Within r²SCAN, RbBF₄ [#137] is found to have a magnetization M of 0.0 Bohr magnetons per atom. Within r²SCAN, lanthanum palladium phosphide (LaPdP) [#194] is found to have a magnetization M of 0.0 Bohr magnetons per atom. Sr3In2O5Br2 [I4/mmm] was studied in r2SCAN+rVV10, where its magnetization M equals 0.0 Bohr magnetons per atom. CeIr [Cmcm] was studied in r2SCAN+rVV10, where its magnetization M equals 0.0 Bohr magnetons per atom.